Task: estimate the HSE06 result for Ca3Rh8B6 (Fmmm) (crystal structure from r²SCAN, cell edges a, b, c in order of increasing length).
Answer: ⟨v_F⟩ 5.92 ×10⁵ m/s

Q: What does r²SCAN give for Ta in hcp Ru at the symmetric tilt grain boundary with boundary plane (10-12) and rotation axis [1-210] (areal solute density 1/0.69 nm⁻²) (remark: not checked against measurements)?
A: The free-surface segregation energy, ΔE_seg^FS, relative to substitutional solute in bulk Ru, for the lowest-energy site on either fracture surface (negative = segregation favored) is -0.44 eV.

Task: estimate the transition-state theory on ωB97M-V//PBE0-D3(BJ) result for the gas-phase reaction SiH3(NCO) → SiH2 + HNCO (remark: not checked against measurements).
Answer: log10 of the high-pressure-limit unimolecular rate constant k∞ in s⁻¹ at 200 °C -23.1, log10 of the high-pressure-limit unimolecular rate constant k∞ in s⁻¹ at 300 °C -16.6 and log10 of the high-pressure-limit unimolecular rate constant k∞ in s⁻¹ at 400 °C -12.1

Q: What does r2SCAN+rVV10 give for Ruddlesden-Popper Sr2TiO4 with 1 Ti replaced by Hf per 4 formula units (unstressed P4/m structure) (remark: not checked against measurements)?
A: The largest oxygen shift from the ideal position is 0.26 Å.

Q: What does r2SCAN on r2SCAN+rVV10 geometries give for a Ga atom (in C2H6Ga; bonded to 2 C, and to Si of the surface) of the adsorbed product of the step Si-H* + GaMe3 → Si-GaMe2* + CH4 on H/Si(100)-(2×1) (1 ML, one H per dimer atom) (coverage 0.85 × 10¹⁴ cm⁻²) (remark: the product may have lower forms)?
A: The Bader charge on Ga in the ground state is 0.96 e, the final-state partial charge on Ga from Bader analysis, including the charge of the core hole is 0.87 e and the Bader electron gain ΔN of the adsorbate in response to core ionization (overestimates the transferred charge) is 0.73.

Task: estimate the transition-state theory on optB88-vdW//r2SCAN+rVV10 (no better than guessing on published processes) result for the initial uptake of tricarbonyl(2,3-dimethylbutadiene)ruthenium after the inhibitor ethanol (100 Pa; a layer with a one-molecule gap in each cell wherever it stays) on bare TiN(100) surface relative to an amorphous Si3N4 surface with NH2 and NH densities of 4.3 and 4.3 nm⁻² (precursor pressure of 10 Pa) (remark: r2SCAN+rVV10 missed its lab check on sticking probabilities; first steps on ideal surfaces, not a film's selectivity; one patch of a glass that a learned potential made; the limits are for a further step that takes 1 s or no time; the slab has a lower form; this approach missed its lab check on selectivity; uptake on Si3N4 is rough; uptake on TiN(100) may be too low).
Answer: lower end of the estimated range of log10 of the TiN(100) versus Si3N4 uptake-rate ratio at 150 °C -8.5, lower end of the estimated range of log10 of the TiN(100) versus Si3N4 uptake-rate ratio at 250 °C -10.0, lower end of the estimated range of log10 of the TiN(100) versus Si3N4 uptake-rate ratio at 350 °C -10.9, upper limit of the base-10 logarithm of the uptake rate on TiN(100) relative to Si3N4 at 150 °C -6.8, upper limit of the base-10 logarithm of the uptake rate on TiN(100) relative to Si3N4 at 250 °C -6.0 and upper limit of the base-10 logarithm of the uptake rate on TiN(100) relative to Si3N4 at 350 °C -5.4

Q: What does r2SCAN+rVV10 give for polar orthorhombic (Pca21) Hf0.5Zr0.5O2 with Ce on 6.25% of the cation sites ((001) film at 0% biaxial strain, one quasi-random Hf15Zr15Ce2O64 cell, uniform polarization reversal through the tetragonal structure)?
A: The transition-state volume per cation is 34.04 Å3 and the theoretical E_gap (at the transition state) is 2.6 eV.

Task: estimate the r2SCAN+rVV10 result for a single Ru adatom on Cu(111) with Zn in a quarter of its top layer (remark: not checked against measurements; the added element's arrangement is assumed).
Answer: E_a for hopping along the fast-diffusion direction 0.190 eV

Q: What does RPBE give for a F_i center in tungsten silicide (I4/mmm) (remark: not checked against measurements)?
A: The formation energy relative to the most stable F site in the extreme W-rich limit, where a native defect has zero formation energy is 3.92 eV, the formation energy relative to the most stable F site in the extreme Si-rich limit, where a native defect has zero formation energy is 4.33 eV and the formation energy relative to the most stable F site, at the midpoint of the chemical potential range is 2.71 eV.

Task: estimate the rev-vdW-DF2 result for the reaction TaCl3* → TaCl2* + Cl* on Si-terminated TaSi2(10-12) (remark: this method puts whole depositions too far uphill; the surface itself rearranges).
Answer: energy change of the surface reaction, each species adsorbed on its own -0.04 eV

Q: What does r2SCAN-D4//ωB97X-D3(BJ) give for gaseous InI2 (name: indium diiodide) (remark: not checked against measurements; probably a little low, as the bonds to iodine come out too short)?
A: The vertical first electron affinity is 2.47 eV and the vertical detachment energy of the anion is 3.30 eV.

Q: What does r2SCAN+rVV10 give for the reaction SiH3Cl(g) → SiH3* + Cl* (dissociative adsorption; SiH3 goes to the C atom and Cl to the Si atom) at two bonded surface atoms (bare Si and bare C) on otherwise H-passivated 4H-SiC(11-20) (1.07 nm² slab cell) (remark: this method missed its lab check on barriers; no saddle was found; the barrier from the intact adsorbed state is unknown)?
A: The E_a from the start of the path is 0.00 eV.